Computed values

According to DFT (r2SCAN), Mg4PdCu2 (R-3m, no. 166) has an elastic constant C33 of 100.7 GPa, an elastic constant C44 of 34.31 GPa, a Poisson's ratio (Hill average) of 0.294, a longitudinal speed of sound in a polycrystal of 4.874 km/s, a transverse speed of sound in a polycrystal of 2.632 km/s and an elastic Debye temperature of 338.8 K.
According to r2SCAN+D3(BJ), Ag2ZrCl6 (R-3, no. 148) has an elastic constant C33 of 35.10 GPa, an elastic constant C44 of 7.75 GPa, a Poisson's ratio (Hill average) of 0.359, a longitudinal speed of sound in a polycrystal of 2.893 km/s, a transverse speed of sound in a polycrystal of 1.356 km/s and an elastic Debye temperature of 157.2 K.
At the DFT (PBEsol) level, Ba2AuP (R3m, no. 160) shows an elastic constant C33 of 46.10 GPa, an elastic constant C44 of 16.91 GPa, a Poisson's ratio (Hill average) of 0.296, a longitudinal speed of sound in a polycrystal of 2.811 km/s, a transverse speed of sound in a polycrystal of 1.514 km/s and an elastic Debye temperature of 154.2 K.
According to DFT (r2SCAN), Ca2PdAu3Al2 (P3m1, no. 156) has an elastic constant C33 of 53.00 GPa, an elastic constant C44 of 33.17 GPa, a Poisson's ratio (Hill average) of 0.292, a longitudinal speed of sound in a polycrystal of 3.419 km/s, a transverse speed of sound in a polycrystal of 1.852 km/s and an elastic Debye temperature of 224.7 K.
According to DFT-LDA, MgAg2Sn (P4/mmm) has an elastic constant C33 of 122.3 GPa, an elastic constant C44 of 29.23 GPa, a Poisson's ratio (Hill average) of 0.370, a longitudinal speed of sound in a polycrystal of 3.918 km/s, a transverse speed of sound in a polycrystal of 1.778 km/s and an elastic Debye temperature of 226.2 K.
According to r2SCAN+D3(BJ), COSe (R3m, no. 160) has an elastic constant C33 of 32.46 GPa, an elastic constant C44 of 2.75 GPa and a Poisson's ratio (Hill average) of 0.244.
At the DFT (r2SCAN) level, Ti6SnBi2 (P-62m, no. 189) (constrained to the Zr6SnBi2 lattice) shows an elastic constant C33 of 64.22 GPa, an elastic constant C44 of 18.11 GPa, a Poisson's ratio (Hill average) of 0.335, a longitudinal speed of sound in a polycrystal of 2.857 km/s, a transverse speed of sound in a polycrystal of 1.424 km/s and an elastic Debye temperature of 165.6 K.
According to DFT (PBEsol), Sc2Rh4Pd2B (I4/mmm, no. 139) has an elastic constant C33 of 294.1 GPa, an elastic constant C44 of 82.04 GPa, a Poisson's ratio (Hill average) of 0.321, a longitudinal speed of sound in a polycrystal of 5.748 km/s, a transverse speed of sound in a polycrystal of 2.950 km/s and an elastic Debye temperature of 407.7 K.
According to DFT (PBEsol), NbPt (P4/nmm, no. 129) (constrained to the NbCu lattice) has an elastic constant C33 of 572.6 GPa, an elastic constant C44 of 147.4 GPa and a Poisson's ratio (Hill average) of 0.396.
At the DFT (PBEsol) level, TaAu6Sb (P4/mmm) (on the lattice of TaPd6Sb) shows an elastic constant C33 of 359.3 GPa, an elastic constant C44 of 47.09 GPa, a Poisson's ratio (Hill average) of 0.440, a longitudinal speed of sound in a polycrystal of 4.418 km/s, a transverse speed of sound in a polycrystal of 1.448 km/s and an elastic Debye temperature of 196.9 K.
According to hybrid DFT (HSE06), Ca3YPt4 (I4/mmm, no. 139) has an elastic constant C33 of 111.9 GPa, an elastic constant C44 of 34.87 GPa, a Poisson's ratio (Hill average) of 0.312, a longitudinal speed of sound in a polycrystal of 3.561 km/s, a transverse speed of sound in a polycrystal of 1.860 km/s and an elastic Debye temperature of 223.8 K.
According to DFT (r2SCAN), ScSb2 (P4/nmm, no. 129) has an elastic constant C33 of 125.0 GPa, an elastic constant C44 of 1.46 GPa, a highest zone-centre vibration of the computed cell of 204.9 cm⁻¹, a Poisson's ratio (Hill average) of 0.392, a longitudinal speed of sound in a polycrystal of 3.782 km/s and a transverse speed of sound in a polycrystal of 1.595 km/s.
At the hybrid DFT (HSE06) level, Cd2SeO (P-4m2, no. 115) shows an elastic constant C33 of 64.83 GPa, an elastic constant C44 of 18.39 GPa, a Poisson's ratio (Hill average) of 0.386, a longitudinal speed of sound in a polycrystal of 3.865 km/s, a transverse speed of sound in a polycrystal of 1.667 km/s and an elastic Debye temperature of 201.9 K.
According to DFT (r2SCAN), Cs2CeBr6 (P-3m1, no. 164) (constrained to the Cs2CeCl6 lattice) has an elastic constant C33 of 49.17 GPa, an elastic constant C44 of 11.15 GPa, a Poisson's ratio (Hill average) of 0.316, a longitudinal speed of sound in a polycrystal of 3.075 km/s, a transverse speed of sound in a polycrystal of 1.594 km/s and an elastic Debye temperature of 165.6 K.
According to DFT-LDA, RbAuC2 (P4/mmm, no. 123) has an elastic constant C33 of 445.9 GPa, an elastic constant C44 of 0.78 GPa and a Poisson's ratio (Hill average) of 0.304.
At the hybrid DFT (HSE06) level, Cd6Ni (R-3) shows an elastic constant C33 of 119.4 GPa, an elastic constant C44 of 8.51 GPa, a Poisson's ratio (Hill average) of 0.429, a longitudinal speed of sound in a polycrystal of 2.994 km/s, a transverse speed of sound in a polycrystal of 1.059 km/s and an elastic Debye temperature of 133.3 K.